Simulation summary

Within PET-OMAD-S (machine-learned potential), a (001)-oriented scandium orthoaluminate perovskite surface (9.9 Å thick) is found to have a surface energy σ of 1.81 J/m2. a (010)-oriented NbMo5 surface (space group Cmmm) (6.7 Å thick) was studied in PET-MAD-S 1.6 (machine-learned potential), where its surface energy σ equals 2.86 J/m2.